First-principles data

r2SCAN-D4//ωB97X-D3(BJ) gives the gas-phase dissociative electron attachment e⁻ + LaCl2(NMe2) → LaCl2 + NMe2⁻ (remark: not checked against measurements) a thermochemical threshold Eth(0 K) of 3.08 eV.
PBE0-D3(BJ)//ωB97X-D3(BJ) predicts that the gas-phase ion-pair formation e⁻ + SnMeF3 → SnF3⁻ + CH3⁺ + e⁻ (remark: not checked against measurements) has a thermochemical threshold Eth(0 K) of 8.93 eV.
r2SCAN-D4//ωB97X-D3(BJ) predicts that dissociative ionization of gas-phase WO₂H by electron impact to give WO₂⁺ + H + 2e⁻ (remark: not checked against measurements) has a thermochemical threshold Eth(0 K) of 12.03 eV.
PBE0-D3(BJ)//ωB97X-D3(BJ) gives the gas-phase dissociative electron attachment e⁻ + TeMe2 → TeMe⁻ + CH3 (remark: not checked against measurements) a thermochemical threshold Eth(0 K) of 0.59 eV.
PBE0-D3(BJ)//ωB97X-D3(BJ) predicts that the gas-phase dissociative ionization e⁻ + EtCOOH → CH3CH2CO2 + H⁺ + 2 e⁻ (parent molecule: propionic acid) has a thermochemical threshold Eth(0 K) of 18.08 eV.
CCSD(T)//ωB97X-D3(BJ) predicts that dissociative ionization of gas-phase SbOF₃ by electron impact to give SbOF₂⁺ + F + 2e⁻ (remark: not checked against measurements; a ground state's spin is unsure) has a thermochemical threshold Eth(0 K) of 15.14 eV.
B2GP-PLYP-D3(BJ)//ωB97X-D3(BJ) gives the gas-phase dissociative ionization e⁻ + InCl2(OtBu) → InCl(OtBu) + Cl⁺ + 2 e⁻ (remark: not checked against measurements) a thermochemical threshold Eth(0 K) of 16.55 eV.
ωB97M-V//ωB97X-D3(BJ) predicts that F⁻ production by DEA to gas-phase PbF₂ with PbF as the neutral fragment (remark: not checked against measurements) has a thermochemical threshold Eth(0 K) of 1.08 eV.
B2GP-PLYP-D3(BJ)//ωB97X-D3(BJ) predicts that dissociative electron attachment to gas-phase ZrF₄(CO) producing ZrF₄⁻ and CO (remark: not checked against measurements) has a thermochemical threshold Eth(0 K) of -0.24 eV.
PBE0-D3(BJ)//ωB97X-D3(BJ) predicts that dissociative electron capture by gaseous CH₃CF₂CH₃ to give CH₃CFCH₃⁻ and atomic fluorine (parent molecule: 2,2-difluoropropane) (remark: not checked against measurements) has a thermochemical threshold Eth(0 K) of 5.07 eV.
PBE0-D3(BJ)//ωB97X-D3(BJ) gives the gas-phase dissociative ionization e⁻ + RuCpEt → RuEt + Cp⁺ + 2 e⁻ (remark: not checked against measurements; a species has a lower, rearranged form) a thermochemical threshold Eth(0 K) of 12.31 eV.
PBE0-D3(BJ)//ωB97X-D3(BJ) gives Si–S bond scission on electron attachment to gas-phase SiS giving Si⁻ and neutral S (remark: not checked against measurements) a thermochemical threshold Eth(0 K) of 4.72 eV.
B2GP-PLYP-D3(BJ)//ωB97X-D3(BJ) gives dissociative electron attachment to gas-phase Fe(CO)₄(PH₃) producing Fe(CO)₃(PH₃)⁻ and CO (remark: not checked against measurements; spin-contaminated) a thermochemical threshold Eth(0 K) of 0.23 eV.
B2GP-PLYP-D3(BJ)//ωB97X-D3(BJ) gives Cl⁻ production by DEA to gas-phase GaHCl with GaH as the neutral fragment (remark: not checked against measurements) a thermochemical threshold Eth(0 K) of -0.58 eV.
r2SCAN-D4//ωB97X-D3(BJ) gives the gas-phase dissociative electron attachment e⁻ + LaMe → La + CH3⁻ (remark: not checked against measurements; an atom's spin-orbit lowering may be too small) a thermochemical threshold Eth(0 K) of 2.60 eV.
PBE0-D3(BJ)//ωB97X-D3(BJ) predicts that fragmentation of the vapor-phase pyridine complex MoO₂Cl₂(C5H5N) on electron capture into Cl⁻ and MoO₂Cl(C5H5N) (py: pyridine) (remark: not checked against measurements) has a thermochemical threshold Eth(0 K) of -0.27 eV.
CCSD(T)//ωB97X-D3(BJ) predicts that the ionizing electron–Ir(CO)(PH₃) collision producing Ir(PH₃) + CO⁺ + 2e in the gas phase (remark: not checked against measurements) has a thermochemical threshold Eth(0 K) of 16.29 eV.
ωB97M-V//ωB97X-D3(BJ) gives the gas-phase dissociative ionization e⁻ + CH3CHF2 → CHF2 + CH3⁺ + 2 e⁻ (parent molecule: 1,1-difluoroethane) a thermochemical threshold Eth(0 K) of 13.88 eV.
PBE0-D3(BJ)//ωB97X-D3(BJ) gives the gas-phase dissociative electron attachment e⁻ + ScI2 → ScI⁻ + I (remark: not checked against measurements) a thermochemical threshold Eth(0 K) of 2.43 eV.
r2SCAN-D4//ωB97X-D3(BJ) gives the gas-phase dissociative electron attachment e⁻ + ScCl2(OiPr) → ScCl(OiPr) + Cl⁻ (remark: not checked against measurements) a thermochemical threshold Eth(0 K) of 1.73 eV.
PBE0-D3(BJ)//ωB97X-D3(BJ) gives the gas-phase ion-pair formation e⁻ + MoSCl → MoCl⁺ + S⁻ + e⁻ (remark: not checked against measurements) a thermochemical threshold Eth(0 K) of 10.38 eV.
PBE0-D3(BJ)//ωB97X-D3(BJ) predicts that dissociative electron capture by gaseous LaCl₃(C₂H₄) to give LaCl₂(C₂H₄)⁻ and atomic chlorine (remark: not checked against measurements) has a thermochemical threshold Eth(0 K) of 2.99 eV.
ωB97M-V//ωB97X-D3(BJ) predicts that the gas-phase ion-pair formation e⁻ + AlCl2(OPh) → AlCl2⁺ + OPh⁻ + e⁻ (remark: not checked against measurements) has a thermochemical threshold Eth(0 K) of 9.68 eV.
B2GP-PLYP-D3(BJ)//ωB97X-D3(BJ) predicts that the gas-phase ion-pair formation e⁻ + SiH(NMe2)2 → Si(NMe2)2⁺ + H⁻ + e⁻ (remark: not checked against measurements) has a thermochemical threshold Eth(0 K) of 8.70 eV.